DFT results

We ran rev-vdW-DF2 on SiH2CH3* on Co/Si-terminated CoSi(100) precovered with 6.8 CH3/nm² (1.17 nm² surface supercell) (remark: the layer rearranges into a higher form than its reference, and a lower one may exist) and found that its d(Si_ads–Co_surf), shortest is 2.28 Å, its shortest Si-Si bond length at the adsorbate/surface interface is 2.71 Å, its d(H_ads–Co_surf), shortest is 1.57 Å, its d(C–H) in the adsorbate is 1.10 Å, its d(C–Si) in the adsorbate is 1.90 Å and its maximum Si–H bond distance in the adsorbate is 1.72 Å.